With DFT (r2SCAN), we obtain for alpha-magnesium antimonide (+0.5% strain applied along the [0001] axis) (remark: doubtful) a lattice thermal conductivity along the c axis at 300 K of 1.567 W/(m K). Measurements on unstrained Mg3Sb2 (P-3m1) find a thermal conductivity of 1.4 W/(m K) (300 K).